Computed values

HSE gives Cd₂Hg₂SSeTe₂ in Cmm2 (remark: doubtful: it includes the strain energy of another functional's geometry) an energy of mixing from Cd4SSeTe2 and Hg4SSeTe2 in the P-42m structure of 5.179 meV/atom.